Simulation summary

1. a-Ga2O3, O atom (bonded to 3 Ga; 3.78 Å from the defect) at an O vacancy (charge +2; the missing O was bonded to 3 Ga; nearest metals Ga at 1.9 Å, Ga at 2.1 Å, Ga at 2.3 Å, Ga at 3.0 Å and Ga at 3.1 Å): LAK on r²SCAN geometries (remark: such values missed their lab check; a learned potential made the glass; includes a lasting rearrangement of the glass) ¹⁷O quadrupolar coupling constant C_Q 5.46 MHz
2. low-density non-crystalline InGaZnO4 (mass density 4.75 g/cm³), O atom (bonded to 1 In, 1 Ga and 1 Zn at 1.81 to 2.13 Å), quenched sample no. 1, free of defects: r2SCAN (remark: such values missed their lab check; a learned potential made the glass) ¹⁷O quadrupolar coupling constant C_Q 5.54 MHz, quadrupole asymmetry parameter η 0.06
3. amorphous In-Ga-Zn oxide (In:Ga:Zn = 1:4:1), O atom (bonded to 3 Ga at 1.87 to 2.03 Å), defect-free, quenched sample 2: HSE06 on r²SCAN geometries (remark: such values missed their lab check; a learned potential made the glass; the sign means little, as η is near 1) ¹⁷O quadrupolar coupling constant C_Q -4.20 MHz
4. amorphous In-Ga-Zn oxide (In:Ga:Zn = 3:1:2), O atom (bonded to 1 In, 1 Ga and 2 Zn at 2.00 to 2.16 Å), defect-free, quenched sample 1: HSE06 on r²SCAN geometries (remark: such values missed their lab check; a learned potential made the glass) ¹⁷O quadrupolar coupling constant C_Q -2.59 MHz
5. amorphous indium-gallium oxide (3:1 In:Ga), O atom (bonded to 2 In and 1 Ga; 3.87 Å from the defect) at interstitial H (charge -1; as H on metal; nearest metals In at 1.9 Å, In at 2.0 Å, Ga at 2.8 Å, Ga at 3.2 Å and In at 3.4 Å): r2SCAN (remark: such values missed their lab check; a learned potential made the glass; usually not the lowest form at this charge) ¹⁷O quadrupolar coupling constant C_Q 5.23 MHz, quadrupole asymmetry parameter η 0.39
6. a-In2O3, O atom (bonded to 4 In at 2.11 to 2.44 Å), quenched sample no. 4, free of defects: r²SCAN with semicore states (remark: such values missed their lab check; a learned potential made the glass) ¹⁷O quadrupolar coupling constant C_Q -2.85 MHz
7. amorphous phase of In-Ga-Zn-O with 2:1:1 cation stoichiometry, O atom (bonded to 2 In and 1 Zn at 1.91 to 2.09 Å), quenched sample no. 7, free of defects: r2SCAN (remark: such values missed their lab check; a learned potential made the glass) ¹⁷O quadrupolar coupling constant C_Q 4.38 MHz, quadrupole asymmetry parameter η 0.40
8. amorphous In-Ga oxide (In:Ga = 2:1), O atom (bonded to 4 In; 3.55 Å from the defect) at interstitial H (charge +1; as a hydroxyl; nearest metals In at 2.6 Å, In at 2.6 Å, In at 2.9 Å, In at 3.2 Å and Ga at 3.4 Å): r2SCAN (remark: such values missed their lab check; a learned potential made the glass) ¹⁷O quadrupolar coupling constant C_Q -2.13 MHz, quadrupole asymmetry parameter η 0.22
9. amorphous In-Ga-Zn oxide (In:Ga:Zn = 1:3:6), O atom (bonded to 1 Ga and 2 Zn; 3.10 Å from the defect) at interstitial H (charge -1; as H on metal; nearest metals Ga at 1.6 Å, Zn at 1.9 Å, Zn at 2.6 Å, Ga at 2.7 Å and Ga at 3.1 Å): r2SCAN (remark: such values missed their lab check; a learned potential made the glass; usually not the lowest form at this charge) ¹⁷O quadrupolar coupling constant C_Q 4.27 MHz, quadrupole asymmetry parameter η 0.89
10. amorphous gallium-zinc oxide (1:2 Ga:Zn), O atom (of a hydroxyl; neighbours Zn at 2.06 Å (which has 4 O), Zn at 2.21 Å (4 O), Zn at 2.30 Å (5 O); H at 0.973 Å; 0.97 Å from the defect) at interstitial H (charge +1; as a hydroxyl; nearest metals Zn at 2.5 Å, Zn at 2.5 Å, Zn at 2.7 Å, Zn at 2.9 Å and Zn at 3.2 Å): HSE06 on r²SCAN geometries (remark: such values missed their lab check; a learned potential made the glass; includes a lasting rearrangement of the glass) ¹⁷O quadrupolar coupling constant C_Q -6.20 MHz, quadrupole asymmetry parameter η 0.44
11. amorphous indium-zinc oxide (1:3 In:Zn), O atom (bonded to 1 In and 3 Zn; 2.64 Å from the defect) at an O vacancy holding one H (charge -1; as H on metal; the missing O was bonded to 1 In and 3 Zn; nearest metals Zn at 2.0 Å, Zn at 2.1 Å, Zn at 2.4 Å, In at 2.5 Å and Zn at 3.1 Å): r2SCAN (remark: such values missed their lab check; a learned potential made the glass; it may ionize in a larger cell; metals trap two of the electrons, and in HSE06 such forms are almost never as stable as charge +1; includes a lasting rearrangement of the glass) ¹⁷O quadrupolar coupling constant C_Q 4.86 MHz, quadrupole asymmetry parameter η 0.44
12. amorphous indium-gallium oxide (1:1 In:Ga), O atom (bonded to 2 In and 1 Ga at 1.87 to 2.09 Å), quenched sample no. 3, free of defects: HSE06 on r²SCAN geometries (remark: such values missed their lab check; a learned potential made the glass) ¹⁷O quadrupolar coupling constant C_Q 3.35 MHz
13. amorphous phase of In-Ga-Zn-O with 5:1:6 cation stoichiometry, O atom (bonded to 1 In and 3 Zn; 3.64 Å from the defect) at an O vacancy (charge +2; the missing O was bonded to 2 In and 1 Ga; nearest metals In at 2.2 Å, Ga at 2.5 Å, Zn at 3.2 Å, Zn at 3.3 Å and In at 3.3 Å): HSE06 on r²SCAN geometries (remark: such values missed their lab check; a learned potential made the glass; includes a lasting rearrangement of the glass; the sign means little, as η is near 1) ¹⁷O quadrupolar coupling constant C_Q -2.04 MHz
14. amorphous In-Ga-Zn oxide (In:Ga:Zn = 1:3:2), O atom (bonded to 2 Ga and 1 Zn; 3.65 Å from the defect) at interstitial H (charge -1; as H on metal; nearest metals Zn at 1.6 Å, Ga at 1.8 Å, Zn at 2.8 Å, Zn at 2.9 Å and Ga at 2.9 Å): HSE06 on r²SCAN geometries (remark: such values missed their lab check; a learned potential made the glass; usually not the lowest form at this charge) ¹⁷O quadrupolar coupling constant C_Q 5.81 MHz
15. amorphous phase of In-Ga-Zn-O with 1:1:2 cation stoichiometry, O atom (bonded to 3 In and 1 Zn; 3.38 Å from the defect) at interstitial H (charge -1; as a hydroxyl; nearest metals Ga at 2.3 Å, Zn at 2.4 Å, Zn at 2.5 Å, Ga at 2.6 Å and In at 2.8 Å): HSE06 on r²SCAN geometries (remark: such values missed their lab check; a learned potential made the glass; metals trap two of the electrons, and in HSE06 such forms are almost never as stable as charge +1; includes a lasting rearrangement of the glass) ¹⁷O quadrupolar coupling constant C_Q -1.39 MHz
16. amorphous phase of In-Ga-Zn-O with 2:3:1 cation stoichiometry, O atom (bonded to 1 In and 2 Ga; 2.69 Å from the defect) at interstitial H (charge -1; as a hydroxyl; nearest metals Ga at 2.5 Å, In at 2.5 Å, Ga at 2.6 Å, Ga at 3.0 Å and Ga at 3.0 Å): r2SCAN (remark: such values missed their lab check; a learned potential made the glass; it may ionize in a larger cell; metals trap two of the electrons, and in HSE06 such forms are almost never as stable as charge +1) ¹⁷O quadrupolar coupling constant C_Q 5.41 MHz, quadrupole asymmetry parameter η 0.04